r2SCAN meta-GGA gives Ba2Y2Sc6In4O3 (I4mm, #107) a volume of 23 Å³/atom.

r2SCAN meta-GGA gives Ta17C9N10 (C2/m) a bulk modulus of 313 GPa.

r2SCAN+rVV10 predicts that LiHgI3 (I-4, #82) has a volume of 36 Å³/atom.

r2SCAN meta-GGA gives the (001) zinc(II) chloride surface (P4_2/nmc, #137) a surface energy of 0.0 J/m2.